Simulation summary

[hybrid DFT (HSE06)] Cu2SrB2O6 (I4/mcm) (remark: not the ground state; doubtful): calculated widest gap in the density of states around EF = 3.356 eV
[DFT (PBEsol)] (100)-oriented SnInAu4Sb2 surface (I4/mmm), film 11.3 angstroms in thickness: surface energy γ = 0.48 J m⁻²
[PET-OMAD-S (machine-learned potential)] Al4AgMgBa2 (C2/m): volume = 27.3 Å^3/atom
[PBEsol+U] (100)-oriented AmOCl surface (P4/nmm), film 5.9 angstroms in thickness: magnetic moment = 2.00 μB/atom
[DFT (r2SCAN)] Pd2Si (P4/nmm), (100) surface, 5.6 Å film: electronic DOS in a window of about ±0.2 eV centered on the Fermi energy = 0.432 states/eV per atom
[HSE06+D3] InSe2 (C2/m): calculated energy band gap = 0.96 eV
[hybrid DFT (HSE06)] MgCa3O4 (Pmmm), neutral Mg interstitial (Mg_{i}), 32-atom simulation cell, with respect to the elemental phases (remark: doubtful: it includes the strain energy of another functional's geometry): formation energy E_f = 5.32 eV
[DFT (PBEsol)] HfO2, (100)-oriented slab, approximately 7 Å thick, with Se on the outermost O sites: average distance from each atom to its closest neighbor = 2.168 Å, thickness excluding van der Waals radii = 7.761 Å, distance from a substituted site to the nearest host atom in the film = 2.651 Å
[DFT (r2SCAN)] (010)-oriented ScLa3O6 surface (Amm2), film 18.7 angstroms in thickness: electron affinity (EA) = 1.43 eV
[DFT (PBEsol)] Ga3InAlP5 (Cm): volume = 21.1 Å^3/atom
[DFT (PBEsol)] In2Cu2NiRhZr2 (P-4m2), neutral vacant Zr site (Va_{Zr}), 32-atom host supercell: electronic DOS in a window of about ±0.4 eV centered on the Fermi energy = 0.629 states/eV per atom
[DFT (r2SCAN)] GaFe (R-3m), Cu dopant on a Fe site (Cu_{Fe}) (site 1 of 3), 1 out of 13: electronic DOS in a window of about ±0.4 eV centered on the Fermi energy = 0.433 states/eV per atom, degree of spin polarisation around EF = -57.54 %, net magnetic moment of the simulation cell (spin only) = 27.77 Bohr magnetons, maximum atom-resolved spin moment = 2.641 Bohr magnetons
[DFT (r2SCAN)] In2ScN3 (P-3m1), Mg dopant on a Sc site (Mg_{Sc}), 1 out of 4 (remark: doubtful): net magnetic moment of the simulation cell (spin only) = 0.249 Bohr magnetons, maximum atom-resolved spin moment = 0.042 Bohr magnetons
[DFT (r2SCAN)] (11-20)-oriented VHf2CN2 surface (P3m1), film 7.9 angstroms in thickness: electronic DOS in a window of about ±0.2 eV centered on the Fermi energy = 0.345 states/eV per atom
[hybrid DFT (HSE06)] ZnCuP2O7 (C2): calculated HOMO-LUMO gap = 3.524 eV, maximum atom-resolved spin moment = 0.813 Bohr magnetons
[PBEsol+D3(BJ)] NaAgC2 (P4/mmm), (110) surface, 7.9 Å film: electron affinity (EA) = 3.63 eV
[DFT (LDA)] VCl2I (Amm2): electronic DOS in a window of about ±0.4 eV centered on the Fermi energy = 0.647 states/eV per atom, degree of spin polarisation around EF = 85.54 %, maximum atom-resolved spin moment = 2.188 Bohr magnetons
[DFT (PBEsol)] CdPb2S3 (Cmcm): orientationally averaged effective hole mass (harmonic average) = 0.415 m0
[DFT (r2SCAN)] (110)-oriented NiRh4Ir4 surface (I4/mmm), film 11.3 angstroms in thickness: average distance from each atom to its closest neighbor = 2.592 Å, separation of the film's two opposite outermost atomic planes = 9.360 Å, minimum atomic pair distance r_min = 2.545 Å
[DFT (PBEsol)] AlCo2Si, (110)-oriented slab, thickness t ≈ 8 Å (ordered-cell indices), In substitution at the outermost Al sites: magnetic moment = 0.11 μB/atom
[hybrid DFT (HSE06)] SnSi3Se8 (C2): average distance between Si and its 4 nearest neighbours = 2.285 Å
[hybrid DFT (HSE06)] (100)-oriented Ni2Ge3O8 surface (C2/m), film 4.7 angstroms in thickness: calculated energy band gap = 4.36 eV
[HISS] CsNaPtAs2 (Cmcm), (100) surface, 13.6 Å film: calculated energy band gap = 1.45 eV
[hybrid DFT (HSE06)] Ag2FeSc3 (Cmmm): volume = 18.5 Å^3/atom
[DFT (PBEsol)] Ga3AlFe12 (Imm2): ΔHf = -0.15 eV per atom
[DFT (PBEsol)] B20 RuSi, Cl dopant on a Si site (Cl_{Si}), 1 out of 16: energy of substitution = 4.02 eV
[DFT (PBEsol)] (001)-oriented In2AuBa8 surface (C2/m), film 7.6 angstroms in thickness: work function = 2.59 eV
[DFT (PBEsol)] HfTaGe (I4/mmm), Zr substituting for Hf, 10% Zr: electronic DOS in a window of about ±0.4 eV centered on the Fermi energy = 0.468 states/eV per atom
[DFT (r2SCAN)] CoGeO3 (C2/c), Al substituting for Ge, 1 in 8: a = 9.606 Å, lattice constant b = 8.959 Å, c-axis lattice parameter = 5.140 Å, mean distance between the dopant and its 4 nearest neighbours = 1.771 Å, atomic volume change ΔΩ/Ω0 = -1.328 %
[HISS] W2RuNi, (100) film, about 8 Å thick ({110} on the underlying tetragonal axes), with Rh for the outermost Ni: electronic DOS in a window of about ±0.2 eV centered on the Fermi energy = 0.711 states/eV per atom
[DFT (LDA)] FeCoSi (P-62m), neutral Fe-on-Co antisite, 27-atom cell, from the pure elements (remark: doubtful: it includes the strain energy of another functional's geometry): formation energy E_f = 0.15 eV
[DFT (r2SCAN)] (11-20)-oriented Ni3Pt surface (R-3m), film 6.5 angstroms in thickness: work function = 4.65 eV